Simulation summary

crystal  symmetry  functional  crystallographic density Dx [g/cc]  E_hull (compound itself excluded from the hull) [meV atom⁻¹]  density of states at the Fermi level [per eV per atom]
Nd2Al3Si  Pmm2  r2SCAN meta-GGA  4.81  19  0.34